Calculated properties

[HSE06] hafnium dioxide (Pca2₁, No. 29), Y(Hf)–Hᵢ pair, charge +1, spin 1/2, about C1 symmetry, nucleus: Hf with 7 O at 2.05 to 2.22 Å, 2.15 Å from the atom with the most spin (remark: the electron may be partly the host's own): net spin on the atom (in its Voronoi cell) = -0.019 electrons, net s spin on the atom (in its PAW sphere) = -0.001 electrons, net p spin on the atom (in its PAW sphere) = -0.001 electrons, net d spin on the atom (in its PAW sphere) = -0.019 electrons
[r²SCAN on HSE06 geometries] 4H-SiC (P63mc), Si on C's site next to Ti on Si's site, 4H polytype, charge -1, spin 1/2, on the quasi-cubic site of C and the quasi-cubic site of Si, about Cs symmetry, nucleus: Si with 4 C at 1.84 to 1.89 Å, 3.16 Å from the atom with the most spin, mean of 2 alike (remark: a mean over unlike nuclei or directions): net spin on the atom (in its Voronoi cell) = 0.006 electrons